Computed values

Q: What does TASK give for a dangling bond on a Ga atom bonded to three N, with S added, near the interface of SiO2 on the polar orientations of GaN (interface 1 (SiO2 on Ga-polar GaN(0001)), 0.7 Å into the GaN) (remark: one site in one model; one charge is only metastable; a lower structure may be missing; the passivant also bonds to other atoms; the passivant doesn't stay bonded at the defect; the defect moves or rebonds away from this site; includes a wider rearrangement of the stack; its rebonding leaves an atom further out short of a bond; its depth differs with its charge; the same calculation in HSE06 missed its lab check)?
A: The energy of the +4/+3 transition level relative to the valence-band edge of GaN is -2.75 eV.

Task: estimate the r²SCAN-D4/SMD//B3LYP-D4 result for the cleavage of the Ga–P bond by H3PO4 in water for the Ga(OH)2(H2O)-PH2 cluster model of GaP (4 additional explicit waters, etchant concentration 1 mol/L, via initial coordination of the entering group to the metal) (remark: this method missed its lab check; in ωB97M-V/SMD it lies below a neighboring minimum, so is no barrier from that side; includes the metal's uptake of water; the metal may hold too few waters).
Answer: Gibbs free energy of TS3 (Ga-P bond cleavage) relative to the separated reactants at 25 °C -25.9 kJ/mol

Q: What does r²SCAN+rVV10 give for a free-standing (11-20) film of 6 cation layers cut from α (corundum, R-3c) Al2O3 (indexed on a 4.8 × 4.8 × 13.0 Å cell, with 1 × (O replaced by 2 Cl) on each face per 36 Å² cell) (remark: not checked against measurements; the k-mesh can miss a band edge)?
A: The χ (bulk CBM, two-surface average) is 1.15 eV.

Q: What does r²SCAN+rVV10 give for an N atom (in H3N2; bonded to H and N, and to Ga of the surface) of the adsorbed product of the step N2H4 → NHNH2* + H* (N2H4 dissociates at a bond to H) on clean (110) surface of GaAs (surface coverage 0.74 nm⁻²) (remark: the product may have lower forms)?
A: The N–H bond length is 1.02 Å, the d(N–N) is 1.47 Å, the adsorbate–surface N–Ga bond length is 1.95 Å and the height along the surface normal, measured from the adsorbate-free slab's topmost heavy atom is 1.2 Å.